{"formula": "B2 YIn", "sg": "Pm-3m", "xc": "DFT-r2SCAN", "L* value": 82, "a* coordinate in CIELAB color space": 0.00, "b* value": -2, "CIELAB chroma C*": 2}
{"formula": "tetragonal CoNiP2Sc", "sg": "I-4m2", "xc": "DFT-r2SCAN", "L* value": 76, "a* coordinate in CIELAB color space": 3, "b* value": 2, "CIELAB chroma C*": 3}
{"formula": "orthorhombic ordered Ba0.5Sr0.5Au2", "sg": "Immm", "xc": "DFT-r2SCAN", "L* value": 74, "a* coordinate in CIELAB color space": -7, "b* value": 9, "CIELAB chroma C*": 12}
{"formula": "hexagonal Al3Dy", "sg": "P6_3/mmc", "xc": "DFT-r2SCAN", "L* value": 82, "a* coordinate in CIELAB color space": 0.00, "b* value": -1, "CIELAB chroma C*": 1}
{"formula": "monoclinic Cu2Mg2Y", "sg": "P2_1/m", "xc": "DFT-r2SCAN", "L* value": 82, "a* coordinate in CIELAB color space": 1, "b* value": 4, "CIELAB chroma C*": 5}
{"formula": "tetragonal RuSn3Sr", "sg": "I4mm", "xc": "DFT-r2SCAN", "L* value": 76, "a* coordinate in CIELAB color space": 1, "b* value": 3, "CIELAB chroma C*": 3}
{"formula": "YZrPd4Al2", "sg": "P-6m2", "xc": "DFT-r2SCAN", "L* value": 68, "a* coordinate in CIELAB color space": 4, "b* value": -8, "CIELAB chroma C*": 9}
{"formula": "MgZrRhGa", "sg": "F-43m", "xc": "DFT-r2SCAN", "L* value": 74, "a* coordinate in CIELAB color space": -1, "b* value": 3, "CIELAB chroma C*": 3}
{"formula": "tetragonal AgSSbSe", "sg": "P4/mmm", "xc": "DFT-r2SCAN", "L* value": 84, "a* coordinate in CIELAB color space": -7, "b* value": 3, "CIELAB chroma C*": 8}
{"formula": "tetragonal Nb2RhTa", "sg": "P4_2/mmc", "xc": "DFT-r2SCAN", "L* value": 85, "a* coordinate in CIELAB color space": -2, "b* value": 0.00, "CIELAB chroma C*": 2}
{"formula": "rhombohedral Ga4NiRh2Sr", "sg": "R-3m", "xc": "DFT-r2SCAN", "L* value": 77, "a* coordinate in CIELAB color space": 6, "b* value": 8, "CIELAB chroma C*": 10}
{"formula": "monoclinic In2Ir2Zn", "sg": "C2/c", "xc": "DFT-r2SCAN", "L* value": 76, "a* coordinate in CIELAB color space": 1, "b* value": 6, "CIELAB chroma C*": 7}